| Formula | Case | Method | Remark | Result |
|---|---|---|---|---|
| OH-terminated α-cristobalite SiO2(101) with 4.9 single Si-OH groups per nm² | gain peak (mostly the C-O stretch of CO bonded to Mo; the 2nd highest in wavenumber of 4 such) in the infrared difference spectrum (after less before, reacting groups only, field normal to the surface, 20 cm-1 line width) of the step Mo(CO)6 → Mo(CO)5* + CO, computational cell 1.6 nm² in area | r²SCAN+rVV10 | such values missed their lab check in r2SCAN+rVV10; the product may have lower forms | harmonic wavenumber 2017 cm-1 |
| bare Ru(0001) surface | band of the skeletal bend at C bonded to Ni and O (mixed with the skeletal bend at Ni bonded to three C and three Ru; 2 modes per cell) at the reacting site after the step Ni(CO)4 → Ni(CO)3* + CO*, computational cell 1.0 nm² in area | r²SCAN+rVV10 | such values missed their lab check in r2SCAN+rVV10; the product may have lower forms | harmonic wavenumber (intensity-weighted mean) 370 cm-1 |
| β-Si3N4(0001) with 6.0 NH2/nm² and 6.0 NH/nm² | band of the antisymmetric N-H stretch of weakly hydrogen-bonded NH2 bonded to Si (2 modes per cell) at the reacting site after the step N-H* + Mo(NtBu)2(NMe2)2 → N-Mo(NtBu)2(NMe2)* + HNMe2, computational cell 1.5 nm² in area | PBEsol | such values missed their lab check in r2SCAN+rVV10; the product may have lower forms | harmonic wavenumber (intensity-weighted mean) 3495 cm-1 |
| clean 2×1-reconstructed Si(001) surface | band of the bend of GeH bonded to three Si (2 modes per cell) at the reacting site after the step H2O(g) → OH* + H* (at neighbouring atoms of two dimers in one row (bare Ge and bare Ge)), computational cell 2.4 nm² in area | rev-vdW-DF2 | the product may have lower forms | harmonic wavenumber (intensity-weighted mean) 531 cm-1 |
| Mo(110), with half a layer of O in threefold hollows (2×1) | band of the O-H stretch of OH bonded to three Mo (one mode per cell) at the reacting site after the step H2O → OH* + H* (H2O dissociates at a bond to H), 1.1 nm² cell | rev-vdW-DF2 | such values missed their lab check in r2SCAN+rVV10; the product may have lower forms | harmonic wavenumber 3535 cm-1 |
| a-InGaZnO4 terminated by OH at an areal density of 6.9 nm⁻² | band of the O-H stretch of hydrogen-bonded OH bonded to Ga and In (the lower in wavenumber of 2 such; one mode per cell) at the reacting site before the step O-SiH2(NEt2)* + H2O → O-SiH2(OH)* + HNEt2 (earlier: SiH2(NEt2)2 binds at O-H and loses NEt2 as HNEt2), computational cell 1.2 nm² in area | PBEsol | such values missed their lab check in r2SCAN+rVV10; one small patch, and a learned potential made the glass | harmonic wavenumber 2989 cm-1 |
| InP(110), clean surface | band of the antisymmetric Hf-Cl stretch of Cl bonded to Hf and In (one mode per cell) at the reacting site after the step HfCl4 → HfCl3* + Cl*, computational cell 1.5 nm² in area | r²SCAN+rVV10 | noisy force constants; the product may have lower forms | harmonic wavenumber 358 cm-1 |
| OH/H-terminated Ge(100)-(2×1) (one of each per dimer, all OH on the same side of the dimer row) | band of the O-H stretch of OH bonded to Ge (one mode per cell) at the reacting site after the step O-H* + HfCl4 → O-HfCl3* + HCl, computational cell 1.3 nm² in area | PBEsol | the product may have lower forms | harmonic wavenumber 3668 cm-1 |